Formula  Symmetry  System  Theory  Remark  Result
rutile GeO2  P42/mnm  Tc on Ge's site, charge -1, spin 1, about D2h symmetry, nucleus: Ge with 6 O at 1.85 to 1.93 Å, 3.42 Å from the atom with the most spin, mean of 4 alike  HSE06  -  C_Q(⁷³Ge) 11.1 MHz; asymmetry of the EFG tensor 0.64; spin-up minus spin-down electron count in the atom's Voronoi cell -0.001 electrons; PAW-sphere s spin population of the atom -0.001 electrons
cubic diamond (carbon)  -  complex of a substitutional Ge dopant and a substitutional Mg dopant, charge -1, spin 1/2, about Cs symmetry, nucleus: Ge with 4 C at 1.86 to 2.01 Å and 1 Mg at 2.25 Å, part of the defect, 2.01 Å from the atom with the most spin  PBEsol on HSE06 geometries  -  C_Q(⁷³Ge) -36.1 MHz; spin-up minus spin-down electron count in the atom's Voronoi cell 0.015 electrons
corundum (aluminum(III) oxide)  -  complex of Ge incorporated on the Al sublattice and N incorporated on the O sublattice, charge -1, spin 1/2, about C1 symmetry, nucleus: Ge with 1 N at 1.79 Å and 4 O at 1.98 to 2.21 Å, part of the defect and with the most spin  PBEsol on HSE06 geometries  this charge is never the stable one  C_Q(⁷³Ge) 98.5 MHz; spin-up minus spin-down electron count in the atom's Voronoi cell 0.390 electrons
wurtzite aluminium nitride  P63mc, #186  complex of Ge incorporated on the Al sublattice and an Al vacancy defect, charge 0, spin 1, about C1 symmetry, nucleus: Ge with 4 N at 1.79 to 1.90 Å, part of the defect, 3.75 Å from the atom with the most spin  r2SCAN on HSE06 geometries  -  C_Q(⁷³Ge) 33.8 MHz; spin-up minus spin-down electron count in the atom's Voronoi cell 0.000 electrons
monoclinic zirconium(IV) oxide  P21/c, #14  complex of Ge incorporated on the Zr sublattice and an O vacancy defect, charge +1, spin 1/2, on the O site with 3 Zr at a mean 2.09 Å, about C1 symmetry, nucleus: Ge with 4 O at 1.82 to 2.09 Å, part of the defect and with the most spin  HSE06  this charge is never the stable one  C_Q(⁷³Ge) 26.6 MHz; asymmetry of the EFG tensor 0.70; spin-up minus spin-down electron count in the atom's Voronoi cell 0.476 electrons; PAW-sphere s spin population of the atom 0.248 electrons; PAW-sphere p spin population of the atom 0.121 electrons; d contribution to the site's PAW-sphere spin magnetisation 0.004 electrons
wurtzite gallium mononitride  -  complex of Ge incorporated on the Ga sublattice and a N self-interstitial, charge +1, spin 1/2, about C1 symmetry, nucleus: Ge with 4 N at 1.80 to 1.88 Å, part of the defect, 2.66 Å from the atom with the most spin  r2SCAN on HSE06 geometries  the sign means little, as η is near 1  C_Q(⁷³Ge) 14.4 MHz